Calculated properties

V2Pd5Pt5 in C2/m by r2SCAN+rVV10 → site magnetic moment (max.) 1.12 Bohr magnetons, Js 0.00 T, spin polarization ratio at the Fermi energy (absolute value) 0.00 %, E(lowest non-FM order) − E(FM) -17 meV per magnetic atom
Mg7MnSc16O32 in P-43m by r2SCAN0 (remark: the magnetic order is undecided) → site magnetic moment (max.) 4.16 Bohr magnetons, Js 0.09 T
PuInBi2 in P4/mmm by DFT-r2SCAN → site magnetic moment (max.) 5.36 Bohr magnetons, Js 0.00 T, spin polarization ratio at the Fermi energy (absolute value) 0.00 %, E(lowest non-FM order) − E(FM) -79 meV per magnetic atom
Fe4Al3 in P1 by DFT-r2SCAN (remark: the magnetic order is undecided) → site magnetic moment (max.) 2.80 Bohr magnetons, Js 0.00 T, spin polarization ratio at the Fermi energy (absolute value) 0.00 %